DD-r2SCANH gives PbBiO2F in P21/m a calculated E_g^dir of 4.202 eV.